First-principles data

tetragonal Ni4Ru [#87] was studied in r²SCAN+rVV10, where its average volume per atom equals 10.9 Å³ per atom.

Within r2SCAN, tetragonal Sn2Ti2Sc2O [#139] is found to have an a-axis length of 4.153 Å, a unit cell dimension c of 14.91 Å, a ρ_calc of 5.668 g/cm^3, a mean NN distance of 2.410 Å and a separation of the closest pair of atoms of 2.077 Å.

The (1 0 0) face of orthorhombic MgBa2As2 [#36] (slab thickness = 9.1 Å) was studied in HSE12s (remark: doubtful: it includes the strain energy of another functional's geometry), where its specific surface energy equals 0.78 J m-2.

A 2D slab of monoclinic CuSe2Cl [#14] (3 layers thick) was studied in r²SCAN-L, where its electron affinity χ equals 4.86 eV.

A neutral W vacancy (site 1 of 3) in TaNbW4Mo2 [P-4m2] (32-atom cell, from the pure elements) was studied in HSE06 (remark: doubtful: it includes the strain energy of another functional's geometry), where its E_form equals 5.98 eV.

Within rMS-RPBEl, the (010) surface of Ba2NiB2O6 [C2/m] (7.9 Å film) is found to have a calculated energy gap of 1.53 eV.

Within HSE06, the (1 0 1) face of tetragonal Sn2Cu4Sr [#140] (slab thickness = 5.6 Å) is found to have a workfunction of 3.77 eV.

The (1 0 0) face of tetragonal Zn4Pt2Sr [#136] (slab thickness = 11.5 Å) was studied in optB88-vdW, where its workfunction equals 3.69 eV.